Simulation summary

Formula & Symmetry & Functional & Absorption of a small sphere in water (400 to 700 nm) [μm²/μm³] & Absorption of a small sphere in water (700 to 1350 nm) [μm²/μm³] \\
\hline
ScRhPdPt & Pmmm & DFT-r2SCAN & 11 & 5.1 \\
YPd4In2Al & R-3m & DFT-r2SCAN & 27 & 4.6 \\
Mg$_{2}$ZrRh$_{4}$Ge & P4/mmm & DFT-r2SCAN & 13 & 4.9 \\
RhPtSb & F$\bar{4}$3m & DFT-r2SCAN & 19 & 5.8 \\
Mg$_{2}$AlSi & P2$_{1}$/m & DFT-r2SCAN & 8.1 & 3.8 \\
Pt$_{3}$SnBi$_{2}$ & Cmcm & DFT-r2SCAN & 18 & 3.1 \\
Sc$_{6}$SnGe$_{2}$Te$_{3}$ & C2/m & DFT-r2SCAN & 14 & 5.0 \\
Sr$_{4}$InS$_{5}$ & I4 & r2SCAN+rVV10 & 5.4 & 1.3 \\
Sr3Ni4Ge4 & I-43m & DFT-r2SCAN & 21 & 5.3 \\
Ho$_{2}$RhIn$_{8}$ & P4/mmm & DFT-r2SCAN & 13 & 4.0 \\
Pd$_{8}$AuSi$_{2}$ & Immm & DFT-r2SCAN & 19 & 4.3 \\
Hg2SeS & I-42d & r2SCAN+rVV10 & 11 & 3.3 \\
Ba$_{2}$Mg$_{4}$InSn$_{3}$ & P$\bar{4}$m2 & DFT-r2SCAN & 11 & 7.8 \\
HfNb$_{2}$Zn$_{6}$ & R$\bar{3}$m & DFT-r2SCAN & 15 & 4.7 \\
Y$_{3}$Pd$_{2}$Cu$_{4}$ & C2/m & DFT-r2SCAN & 22 & 4.7 \\
YAu$_{2}$Zn$_{4}$ & Cmmm & DFT-r2SCAN & 16 & 3.4 \\
LaFeAl$_{9}$ & P6$_{3}$/mmc & DFT-r2SCAN & 11 & 3.1 \\
Sr$_{2}$IrZn$_{3}$Sn$_{4}$ & P$\bar{4}$m2 & DFT-r2SCAN & 18 & 6.5 \\
CaRu$_{2}$Al$_{9}$ & P6/mmm & DFT-r2SCAN & 8.4 & 3.4 \\
BaPt$_{2}$In & R$\bar{3}$m & DFT-r2SCAN & 23 & 5.9 \\
Co$_{2}$Ni$_{2}$Pt & C2/m & DFT-r2SCAN & 13 & 3.6 \\
Zr$_{5}$Pt & P4/mmm & DFT-r2SCAN & 15 & 4.5 \\
Ni$_{7}$P$_{3}$ & R$\bar{3}$ & DFT-r2SCAN & 18 & 5.4 \\
La$_{2}$CuAg$_{3}$ & Fmmm & DFT-r2SCAN & 33 & 3.3 \\